Relaxed structures from a DFT study of interstitial O near the interface of SiO2 on the polar faces of GaN

They can include metastable forms and reference structures, such as a clean host or a free molecule. Learned potentials proposed many of the starting structures, and made any amorphous part.

A periodic cell (Ga79H6N75O74Si33), relaxed in r2SCAN:
267
Lattice="11.4786 0 0 -0.4415 11.4701 0 0.483 -0.349 25.1699" pbc="T T T"
N 2.29 8.844 0.425
N 8.447 7.196 0.499
N 4.58 11.106 0.597
N 9.367 4.175 0.69
N 6.237 4.872 0.738
N 3.211 5.726 0.704
N 0.105 6.473 0.703
N 5.399 8.002 0.675
N 1.872 0.453 0.838
N 0.996 3.46 0.839
N 10.694 9.556 0.816
N 7.705 10.347 0.836
N 10.299 1.183 0.9
N 7.182 1.916 0.893
N 4.095 2.715 0.962
Ga 10.239 7.727 1.243
Ga 4.059 9.338 1.208
Ga 3.702 0.875 1.342
Ga 8.002 5.425 1.26
Ga 1.868 7.054 1.252
Ga 7.184 8.54 1.316
Ga 1.013 10.082 1.309
Ga 6.743 0.105 1.383
Ga 8.961 2.424 1.431
Ga 2.748 3.989 1.429
Ga 11.108 4.731 1.351
Ga 4.984 6.194 1.363
Ga 0.549 1.696 1.494
Ga 5.865 3.177 1.521
Ga 9.438 10.882 1.485
N 8.039 5.476 3.248
N 1.881 7.03 3.234
N 10.231 7.759 3.231
N 4.073 9.303 3.207
N 6.732 0.107 3.343
N 3.658 0.876 3.322
N 11.126 4.705 3.309
N 4.968 6.239 3.303
N 7.169 8.521 3.268
N 1.001 10.056 3.271
N 0.562 1.663 3.412
N 8.931 2.421 3.382
N 5.849 3.175 3.435
N 2.747 3.962 3.362
N 9.396 10.831 3.408
Ga 3.198 5.754 3.94
Ga 0.102 6.504 3.887
Ga 8.484 7.242 3.921
Ga 5.392 8.033 3.912
Ga 2.329 8.799 3.915
Ga 10.72 9.524 3.934
Ga 1.892 0.363 3.958
Ga 10.268 1.155 4.018
Ga 7.173 1.886 4.01
Ga 4.064 2.663 3.997
Ga 0.981 3.457 3.992
Ga 9.354 4.221 3.959
Ga 6.295 4.981 3.977
Ga 7.615 10.299 3.965
Ga 4.522 11.063 3.952
N 1.871 0.363 5.911
N 7.156 1.893 5.949
N 4.057 2.668 5.949
N 0.978 3.435 5.925
N 9.346 4.213 5.912
N 6.279 4.978 5.925
N 3.209 5.737 5.886
N 0.107 6.492 5.856
N 8.475 7.245 5.881
N 5.398 8.024 5.884
N 2.33 8.802 5.875
N 10.72 9.53 5.887
N 7.61 10.298 5.923
N 4.519 11.066 5.916
N 10.264 1.138 5.963
Ga 11.124 4.704 6.518
Ga 1.884 7.012 6.489
Ga 10.243 7.753 6.506
Ga 0.995 10.056 6.548
Ga 9.391 10.797 6.539
Ga 6.727 0.105 6.561
Ga 3.628 0.869 6.554
Ga 0.566 1.646 6.569
Ga 8.923 2.42 6.551
Ga 5.836 3.192 6.558
Ga 2.732 3.97 6.552
Ga 8.029 5.479 6.586
Ga 4.961 6.248 6.572
Ga 7.16 8.514 6.553
Ga 4.088 9.286 6.565
N 1.904 7.011 8.415
N 10.227 7.736 8.45
N 6.729 0.111 8.519
N 3.618 0.871 8.509
N 0.571 1.637 8.531
N 8.911 2.406 8.489
N 5.822 3.196 8.508
N 2.702 3.98 8.495
N 11.114 4.675 8.458
N 4.965 6.243 8.541
N 7.162 8.511 8.517
N 4.099 9.284 8.54
N 0.993 10.063 8.511
N 9.406 10.778 8.493
N 8.006 5.466 8.551
Ga 0.136 6.479 8.977
Ga 10.25 1.126 9.069
Ga 7.143 1.917 9.137
Ga 4.028 2.696 9.072
Ga 9.351 4.187 9.131
Ga 2.298 8.766 9.128
Ga 10.731 9.477 9.138
Ga 7.631 10.296 9.127
Ga 4.515 11.094 9.129
Ga 1.875 0.359 9.213
Ga 0.957 3.437 9.171
Ga 6.24 4.952 9.248
Ga 3.189 5.746 9.179
Ga 8.477 7.243 9.185
Ga 5.425 8.001 9.216
N 0.205 6.462 10.84
N 10.229 1.109 10.985
N 3.969 2.728 10.963
N 7.117 1.927 11.087
N 9.336 4.171 11.072
N 3.202 5.747 11.107
N 2.299 8.785 11.059
N 10.761 9.36 11.111
N 7.675 10.313 11.063
N 4.505 11.114 11.13
N 0.89 3.428 11.187
N 8.46 7.227 11.168
N 5.437 8.039 11.248
N 1.891 0.391 11.25
N 6.193 4.924 11.265
Ga 4.039 9.309 11.508
Ga 11.082 4.814 11.603
Ga 10.316 7.533 11.614
Ga 9.484 10.755 11.566
Ga 6.773 0.125 11.679
Ga 3.701 1.005 11.709
Ga 0.456 1.609 11.695
Ga 8.908 2.381 11.677
Ga 5.704 3.088 11.752
Ga 2.703 3.984 11.799
Ga 7.993 5.411 11.786
Ga 1.856 6.993 11.768
Ga 7.234 8.59 11.89
Ga 0.985 10.044 11.934
Ga 4.89 6.245 11.964
O 10.62 6.048 13.046
O 10.714 10.903 13.051
O 4.915 2.1 13.249
H 2.676 3.91 13.326
H 1.658 6.959 13.284
O 6.769 -0.034 13.448
O 9.034 2.141 13.477
O 11.312 0.804 13.557
O 8.189 5.311 13.581
O 1.775 9.845 13.559
O 7.489 9.039 13.657
O 4.814 6.371 13.793
Si 9.6 5.646 14.26
Si 9.825 1.141 14.428
Si 7.175 10.456 14.391
Si 4.998 2.478 14.849
O 8.601 11.238 14.751
O 6.089 3.697 14.938
O 3.216 8.098 14.944
Si 2.499 9.543 14.946
O 3.67 10.667 15.04
O 10.175 4.391 15.078
Si 3.96 6.681 15.13
O 9.601 6.938 15.243
O 2.829 5.511 15.33
O 3.535 2.944 15.368
O 10.445 1.853 15.72
O 6.235 10.337 15.718
O 5.498 1.265 15.787
O 0.995 3.545 15.778
Si 2.523 4.057 15.969
Si 4.857 11.139 16.027
Si 10.9 3.372 16.089
O 7.397 5.905 16.055
Si 6.819 4.373 16.219
O 1.536 9.632 16.235
O 4.815 6.798 16.542
Si 8.54 7.021 16.451
O 8.217 8.598 16.696
O 7.963 3.372 16.768
O 10.532 9.945 16.887
O 5.684 4.497 17.376
O 2.701 4.169 17.548
Si 0.544 9.638 17.487
Si 9.058 9.72 17.53
O 4.383 10.839 17.541
O 10.388 3.565 17.627
O 8.164 11.058 17.735
Si 5.306 5.998 17.885
O 9.144 6.523 17.872
Si 8.846 3.315 18.139
O 0.57 8.201 18.266
O 0.999 10.816 18.525
O 6.627 6.55 18.694
O 8.642 1.909 18.893
Si 2.802 4.926 18.952
O 4.104 5.898 18.954
O 9.41 9.246 19.046
Si 4.966 -0.129 19.073
Si 8.083 0.402 19.057
Si 8.151 6.073 19.081
O 6.495 0.361 19.237
O 8.323 4.461 19.166
O 1.503 5.852 19.222
O 4.049 1.195 19.294
Si 1.024 7.357 19.582
Si 1.27 -0.086 20.043
O 2.977 3.715 19.988
O 4.105 10.079 20.031
O 1.684 1.468 20.232
O 2.285 8.13 20.227
Si 3.172 2.145 20.287
Si 9.501 10.159 20.391
O 8.233 11.155 20.392
O 8.616 6.74 20.465
O 10.777 11.141 20.474
O 11.26 7.188 20.632
Si 2.923 9.432 20.95
O 1.774 10.565 21.063
Si 9.814 7.426 21.311
O 9.561 9.015 21.517
O 3.971 2.204 21.686
O 5.353 0.033 22.33
O 3.261 8.95 22.473
Si 4.834 1.466 22.813
O 9.688 6.77 22.818
O 5.736 8.945 23.395
O 4.921 4.458 23.493
O 11.058 4.576 23.528
O 2.324 5.023 23.546
O 1.136 7.628 23.48
O 6.047 2.223 23.589
O 9.768 2.217 23.603
O 8.362 4.413 23.618
O 6.976 6.551 23.637
O 1.111 1.179 23.718
O 7.78 -0.258 23.794
O 4.273 6.896 23.784
O 8.316 8.625 23.818
Si 2.288 8.693 23.768
O 9.905 10.644 23.826
Ga 5.594 10.683 23.776
O 3.692 1.011 23.945
Ga 0.76 5.884 23.912
Si 8.532 7.039 23.926
O 1.617 10.183 23.864
Si 9.786 3.756 24.034
Ga 6.603 3.995 23.961
Ga 10.846 0.886 24.097
Si 3.773 5.367 24.076
Si 5.734 7.543 24.072
Si 2.299 0.263 24.246
Si 8.437 10.158 24.235
H 7.632 1.535 25.037
H 1.49 3.056 24.985
H 11.122 9.331 24.97
H 4.663 2.393 25.117

A periodic cell (Ga79H6N75O74Si33), relaxed in r2SCAN:
267
Lattice="11.4786 0 0 -0.4415 11.4701 0 0.483 -0.349 25.1699" pbc="T T T"
N 2.292 8.844 0.425
N 8.449 7.196 0.499
N 4.582 11.107 0.597
N 9.369 4.175 0.69
N 6.239 4.873 0.738
N 3.213 5.726 0.703
N 0.107 6.474 0.703
N 5.401 8.002 0.675
N 1.874 0.454 0.838
N 0.998 3.461 0.839
N 10.696 9.556 0.817
N 7.707 10.348 0.836
N 10.301 1.184 0.9
N 7.184 1.917 0.893
N 4.097 2.716 0.962
Ga 10.241 7.727 1.243
Ga 4.061 9.339 1.208
Ga 3.704 0.875 1.342
Ga 8.003 5.425 1.26
Ga 1.87 7.054 1.252
Ga 7.186 8.54 1.316
Ga 1.015 10.082 1.309
Ga 6.745 0.106 1.383
Ga 8.962 2.425 1.431
Ga 2.75 3.989 1.429
Ga 11.11 4.731 1.352
Ga 4.986 6.194 1.362
Ga 0.551 1.697 1.494
Ga 5.867 3.178 1.521
Ga 9.441 10.882 1.486
N 8.041 5.477 3.248
N 1.883 7.03 3.234
N 10.232 7.76 3.231
N 4.074 9.303 3.207
N 6.734 0.107 3.343
N 3.66 0.876 3.323
N 11.128 4.705 3.31
N 4.97 6.24 3.303
N 7.171 8.522 3.268
N 1.003 10.057 3.271
N 0.564 1.664 3.412
N 8.933 2.422 3.382
N 5.851 3.176 3.435
N 2.749 3.963 3.362
N 9.398 10.832 3.409
Ga 3.199 5.755 3.94
Ga 0.103 6.505 3.887
Ga 8.486 7.243 3.921
Ga 5.394 8.034 3.912
Ga 2.331 8.799 3.916
Ga 10.722 9.525 3.935
Ga 1.894 0.364 3.958
Ga 10.27 1.155 4.018
Ga 7.174 1.887 4.01
Ga 4.066 2.664 3.997
Ga 0.982 3.458 3.992
Ga 9.356 4.222 3.959
Ga 6.297 4.982 3.977
Ga 7.617 10.3 3.965
Ga 4.524 11.064 3.952
N 1.873 0.364 5.911
N 7.158 1.894 5.949
N 4.059 2.669 5.949
N 0.979 3.435 5.925
N 9.348 4.214 5.912
N 6.281 4.978 5.925
N 3.211 5.738 5.886
N 0.109 6.493 5.856
N 8.477 7.246 5.881
N 5.399 8.025 5.884
N 2.331 8.802 5.875
N 10.722 9.531 5.888
N 7.612 10.298 5.923
N 4.521 11.066 5.916
N 10.265 1.139 5.964
Ga 11.126 4.705 6.518
Ga 1.886 7.013 6.489
Ga 10.245 7.754 6.506
Ga 0.997 10.057 6.548
Ga 9.393 10.798 6.539
Ga 6.728 0.106 6.561
Ga 3.63 0.869 6.554
Ga 0.568 1.647 6.569
Ga 8.925 2.421 6.552
Ga 5.838 3.193 6.558
Ga 2.733 3.97 6.552
Ga 8.031 5.48 6.586
Ga 4.962 6.249 6.572
Ga 7.162 8.515 6.553
Ga 4.089 9.286 6.565
N 1.906 7.012 8.415
N 6.73 0.111 8.519
N 3.619 0.871 8.509
N 0.573 1.638 8.532
N 8.913 2.407 8.489
N 5.823 3.197 8.508
N 2.703 3.981 8.495
N 11.116 4.676 8.459
N 4.967 6.244 8.541
N 10.228 7.737 8.45
N 7.163 8.512 8.517
N 4.1 9.285 8.54
N 0.994 10.064 8.511
N 9.408 10.779 8.493
N 8.007 5.466 8.551
Ga 0.137 6.479 8.978
Ga 10.252 1.126 9.069
Ga 7.145 1.918 9.137
Ga 4.029 2.696 9.072
Ga 9.353 4.188 9.131
Ga 2.299 8.767 9.128
Ga 10.732 9.477 9.137
Ga 7.632 10.297 9.127
Ga 4.516 11.095 9.129
Ga 1.877 0.359 9.215
Ga 0.958 3.437 9.171
Ga 6.241 4.952 9.248
Ga 3.19 5.747 9.179
Ga 8.478 7.244 9.185
Ga 5.427 8.002 9.216
N 0.206 6.463 10.841
N 10.23 1.11 10.985
N 3.97 2.728 10.963
N 7.118 1.928 11.087
N 9.338 4.171 11.072
N 3.203 5.748 11.107
N 2.3 8.785 11.06
N 10.762 9.361 11.11
N 7.676 10.313 11.063
N 4.506 11.115 11.13
N 0.891 3.428 11.188
N 8.462 7.227 11.168
N 5.438 8.039 11.248
N 1.893 0.392 11.252
N 6.194 4.924 11.265
Ga 4.04 9.309 11.507
Ga 11.083 4.814 11.603
Ga 10.316 7.534 11.614
Ga 9.485 10.756 11.565
Ga 6.774 0.125 11.679
Ga 3.704 1.007 11.712
Ga 0.457 1.609 11.697
Ga 8.909 2.382 11.677
Ga 5.705 3.088 11.752
Ga 2.704 3.984 11.799
Ga 7.994 5.411 11.785
Ga 1.857 6.994 11.769
Ga 7.235 8.59 11.889
Ga 0.985 10.044 11.935
Ga 4.891 6.245 11.964
O 10.62 6.047 13.047
O 10.713 10.903 13.051
O 4.912 2.095 13.247
H 2.68 3.908 13.325
H 1.659 6.956 13.284
O 6.767 -0.037 13.448
O 9.031 2.138 13.477
O 11.31 0.804 13.557
O 8.188 5.31 13.58
O 1.769 9.84 13.562
O 7.489 9.037 13.657
O 4.814 6.369 13.793
Si 9.599 5.644 14.26
Si 9.823 1.139 14.428
Si 7.173 10.453 14.392
Si 4.995 2.473 14.847
O 8.6 11.236 14.752
O 6.087 3.693 14.936
O 3.212 8.094 14.945
Si 2.496 9.539 14.946
O 3.669 10.662 15.037
O 10.173 4.388 15.078
Si 3.959 6.678 15.131
O 9.599 6.935 15.243
O 2.829 5.506 15.331
O 3.532 2.939 15.368
O 10.442 1.85 15.721
O 6.233 10.333 15.718
O 5.495 1.261 15.786
O 0.993 3.542 15.777
Si 2.522 4.053 15.969
Si 4.855 11.135 16.026
Si 10.898 3.369 16.089
O 7.394 5.901 16.053
Si 6.816 4.369 16.217
O 1.536 9.63 16.237
O 4.814 6.796 16.543
Si 8.537 7.017 16.451
O 8.214 8.595 16.697
O 7.96 3.369 16.767
O 10.53 9.941 16.885
O 5.68 4.493 17.374
O 2.697 4.163 17.549
Si 0.541 9.636 17.488
Si 9.056 9.716 17.529
O 4.379 10.835 17.539
O 10.385 3.563 17.627
O 8.162 11.054 17.734
Si 5.303 5.994 17.884
O 9.141 6.519 17.871
Si 8.843 3.312 18.138
O 0.569 8.199 18.266
O 0.994 10.815 18.524
O 6.624 6.545 18.694
O 8.64 1.905 18.891
Si 2.798 4.921 18.951
O 4.1 5.893 18.953
O 9.409 9.244 19.045
Si 4.962 -0.132 19.071
Si 8.08 0.399 19.055
Si 8.148 6.069 19.081
O 6.491 0.358 19.235
O 8.32 4.457 19.166
O 1.499 5.849 19.22
O 4.046 1.192 19.293
Si 1.022 7.353 19.581
Si 1.266 -0.089 20.044
O 2.973 3.711 19.988
O 4.102 10.077 20.03
O 1.682 1.464 20.236
O 2.285 8.124 20.227
Si 3.171 2.142 20.287
Si 9.498 10.157 20.39
O 8.23 11.151 20.39
O 8.614 6.736 20.465
O 10.773 11.14 20.475
O 11.259 7.186 20.632
Si 2.921 9.427 20.949
O 1.769 10.558 21.062
Si 9.812 7.424 21.31
O 9.558 9.012 21.516
O 3.972 2.202 21.685
O 5.353 0.032 22.331
O 3.26 8.947 22.472
Si 4.835 1.466 22.813
O 9.688 6.769 22.817
O 5.737 8.946 23.395
O 4.923 4.46 23.491
O 11.059 4.577 23.529
O 2.326 5.024 23.545
O 1.135 7.629 23.482
O 6.048 2.223 23.589
O 9.77 2.217 23.603
O 8.364 4.412 23.619
O 6.977 6.552 23.637
O 1.113 1.18 23.718
O 7.784 -0.257 23.794
O 4.274 6.897 23.785
O 8.318 8.626 23.818
Si 2.289 8.693 23.768
O 9.908 10.644 23.826
Ga 5.597 10.684 23.776
O 3.694 1.012 23.945
Ga 0.762 5.884 23.912
Si 8.533 7.039 23.926
O 1.62 10.184 23.864
Si 9.787 3.757 24.034
Ga 6.605 3.995 23.961
Ga 10.848 0.886 24.097
Si 3.775 5.368 24.075
Si 5.735 7.544 24.073
Si 2.301 0.264 24.246
Si 8.44 10.159 24.236
H 7.633 1.536 25.037
H 1.491 3.057 24.985
H 11.124 9.331 24.97
H 4.666 2.393 25.117

A periodic cell (Ga79H6N75O74Si33), relaxed in r2SCAN:
267
Lattice="11.4786 0 0 -0.4415 11.4701 0 0.483 -0.349 25.1699" pbc="T T T"
N 2.317 8.867 0.434
N 8.473 7.22 0.513
N 4.611 11.136 0.604
N 9.398 4.201 0.702
N 6.266 4.9 0.745
N 3.239 5.752 0.718
N 0.133 6.498 0.721
N 5.426 8.033 0.687
N 1.905 0.481 0.849
N 10.726 9.582 0.828
N 7.738 10.376 0.848
N 10.332 1.206 0.907
N 7.216 1.944 0.897
N 1.027 3.487 0.851
N 4.131 2.742 0.967
Ga 4.088 9.369 1.216
Ga 8.032 5.45 1.272
Ga 1.896 7.081 1.265
Ga 10.27 7.754 1.258
Ga 7.215 8.569 1.328
Ga 1.046 10.108 1.319
Ga 6.776 0.134 1.389
Ga 3.736 0.903 1.351
Ga 8.996 2.45 1.44
Ga 2.782 4.014 1.437
Ga 11.139 4.757 1.367
Ga 5.016 6.222 1.371
Ga 0.581 1.722 1.503
Ga 5.901 3.206 1.526
Ga 9.472 10.908 1.498
N 1.92 7.063 3.247
N 10.272 7.793 3.247
N 4.115 9.334 3.218
N 6.778 0.138 3.35
N 3.702 0.907 3.331
N 11.168 4.739 3.325
N 8.084 5.51 3.261
N 5.012 6.272 3.312
N 7.214 8.553 3.282
N 1.043 10.087 3.281
N 0.605 1.694 3.422
N 8.977 2.453 3.392
N 5.897 3.207 3.439
N 2.789 3.994 3.369
N 9.441 10.863 3.421
Ga 3.24 5.789 3.944
Ga 0.142 6.54 3.904
Ga 8.53 7.276 3.942
Ga 5.438 8.066 3.922
Ga 2.372 8.832 3.927
Ga 1.934 0.394 3.966
Ga 10.312 1.186 4.032
Ga 7.219 1.917 4.018
Ga 4.111 2.697 3.998
Ga 1.023 3.49 4.001
Ga 9.398 4.253 3.973
Ga 6.341 5.013 3.984
Ga 10.764 9.557 3.952
Ga 7.661 10.331 3.978
Ga 4.569 11.095 3.958
N 1.924 0.394 5.919
N 4.116 2.708 5.945
N 1.027 3.474 5.933
N 9.399 4.25 5.926
N 6.338 5.014 5.932
N 3.261 5.78 5.889
N 0.155 6.536 5.877
N 8.535 7.285 5.907
N 5.459 8.061 5.894
N 2.381 8.839 5.888
N 10.773 9.571 5.907
N 7.67 10.333 5.936
N 4.581 11.1 5.92
N 10.317 1.173 5.978
N 7.214 1.927 5.956
Ga 3.687 0.907 6.542
Ga 2.788 4.008 6.543
Ga 11.176 4.747 6.532
Ga 1.936 7.05 6.503
Ga 10.3 7.802 6.541
Ga 6.79 0.139 6.572
Ga 0.622 1.683 6.576
Ga 8.978 2.456 6.566
Ga 5.896 3.227 6.56
Ga 8.086 5.517 6.604
Ga 5.017 6.284 6.57
Ga 7.22 8.556 6.575
Ga 4.144 9.32 6.567
Ga 1.047 10.09 6.57
Ga 9.447 10.835 6.564
N 1.963 7.052 8.432
N 6.807 0.144 8.529
N 3.691 0.914 8.483
N 0.642 1.678 8.534
N 8.975 2.445 8.503
N 5.895 3.233 8.509
N 2.771 4.023 8.478
N 11.172 4.732 8.473
N 5.032 6.279 8.534
N 10.296 7.808 8.497
N 7.235 8.56 8.545
N 4.166 9.319 8.54
N 1.053 10.092 8.543
N 9.47 10.825 8.523
N 8.075 5.509 8.574
Ga 0.193 6.533 9.009
Ga 10.322 1.174 9.085
Ga 4.094 2.736 9.052
Ga 2.375 8.802 9.139
Ga 4.582 11.139 9.111
Ga 1.961 0.399 9.205
Ga 7.207 1.949 9.152
Ga 1.027 3.488 9.158
Ga 9.417 4.22 9.152
Ga 6.301 4.99 9.25
Ga 3.256 5.782 9.169
Ga 8.55 7.288 9.211
Ga 5.495 8.031 9.21
Ga 10.787 9.55 9.208
Ga 7.705 10.343 9.177
N 4.038 2.771 10.935
N 0.255 6.544 10.877
N 10.322 1.174 10.993
N 7.176 1.951 11.106
N 0.974 3.496 11.144
N 9.406 4.193 11.099
N 3.271 5.786 11.089
N 2.419 8.806 11.09
N 7.767 10.364 11.136
N 4.578 11.16 11.079
N 2.004 0.405 11.209
N 8.549 7.272 11.194
N 5.519 8.053 11.235
N 6.252 4.963 11.268
N 10.827 9.503 11.254
Ga 4.173 9.357 11.479
Ga 11.155 4.859 11.613
Ga 6.821 0.156 11.718
Ga 3.79 1.052 11.712
Ga 0.58 1.675 11.673
Ga 8.974 2.404 11.718
Ga 5.761 3.121 11.733
Ga 10.387 7.609 11.692
Ga 9.555 10.89 11.67
Ga 2.775 4.024 11.772
Ga 8.057 5.446 11.78
Ga 1.936 7.011 11.785
Ga 7.297 8.608 11.902
Ga 1.146 10.059 11.888
Ga 4.94 6.276 11.975
O 10.658 6.038 13.083
O 4.897 2.032 13.199
H 2.766 3.935 13.296
H 1.719 6.903 13.289
O 6.093 11.174 13.42
O 10.763 0.09 13.528
O 0.318 1.159 13.457
O 8.844 1.93 13.476
O 8.203 5.284 13.569
O 1.389 9.698 13.641
O 7.402 8.887 13.71
O 4.739 6.377 13.798
Si 9.62 5.567 14.262
Si 6.943 10.264 14.437
Si 9.592 0.925 14.464
Si 4.933 2.398 14.809
O 6.028 3.615 14.893
Si 2.296 9.471 14.939
O 8.277 11.114 14.903
O 10.145 4.234 14.987
O 3.082 8.054 14.957
O 3.434 10.642 14.95
Si 3.855 6.642 15.13
O 3.477 2.875 15.326
O 2.75 5.435 15.316
O 9.603 6.811 15.3
O 5.405 1.151 15.716
O 10.335 1.675 15.673
O 5.938 10.118 15.708
O 0.935 3.398 15.751
Si 2.445 3.967 15.941
Si 10.832 3.193 16.012
O 7.322 5.836 16.025
Si 4.63 11.046 15.972
Si 6.741 4.307 16.178
O 1.435 9.575 16.29
Si 8.475 6.93 16.442
O 4.711 6.743 16.547
O 7.879 3.301 16.722
O 8.13 8.508 16.653
O 10.417 9.898 16.869
O 5.593 4.425 17.321
O 10.308 3.423 17.549
O 2.618 4.077 17.523
Si 0.415 9.608 17.511
Si 8.938 9.648 17.494
O 4.133 10.814 17.49
O 8.006 10.957 17.693
Si 5.214 5.913 17.869
O 9.056 6.456 17.877
Si 8.769 3.216 18.087
O 0.454 8.18 18.299
O 0.849 10.805 18.535
O 6.542 6.437 18.693
O 8.524 1.814 18.837
Si 2.691 4.848 18.923
O 4.017 5.789 18.943
Si 4.799 -0.161 19.016
Si 7.934 0.318 19.002
O 9.296 9.19 19.015
O 6.342 0.294 19.142
O 8.271 4.363 19.128
Si 8.072 5.976 19.077
O 1.401 5.799 19.155
O 3.915 1.178 19.267
Si 0.942 7.296 19.57
O 2.804 3.654 19.987
O 3.954 10.068 20.003
Si 1.131 -0.153 20.075
O 2.235 8.023 20.214
O 1.6 1.375 20.337
Si 3.068 2.099 20.308
O 8.071 11.073 20.346
Si 9.362 10.105 20.36
O 8.55 6.633 20.466
O 10.62 11.111 20.473
O 11.193 7.133 20.636
Si 2.814 9.358 20.926
O 1.592 10.41 21.057
Si 9.736 7.368 21.292
O 9.44 8.954 21.478
O 3.948 2.193 21.66
O 5.355 0.047 22.327
O 3.231 8.917 22.441
Si 4.838 1.488 22.794
O 9.657 6.758 22.817
O 5.73 8.973 23.404
O 4.935 4.483 23.503
O 11.075 4.603 23.537
O 1.122 7.661 23.516
O 6.059 2.249 23.555
O 9.797 2.236 23.618
O 8.379 4.421 23.633
O 2.341 5.055 23.563
O 1.137 1.197 23.729
O 6.982 6.572 23.655
O 7.805 -0.238 23.799
O 4.287 6.923 23.802
O 8.324 8.644 23.841
Si 2.301 8.707 23.773
Ga 5.616 10.716 23.774
O 9.929 10.658 23.824
Ga 0.774 5.909 23.929
Si 8.537 7.058 23.945
O 1.671 10.212 23.871
O 3.715 1.051 23.951
Si 9.808 3.776 24.046
Ga 6.619 4.013 23.962
Ga 10.873 0.9 24.103
Si 3.792 5.394 24.09
Si 5.747 7.573 24.086
Si 8.462 10.18 24.246
Si 2.331 0.291 24.259
H 7.673 1.562 25.04
H 1.519 3.085 24.997
H 11.152 9.353 24.981
H 4.694 2.415 25.121
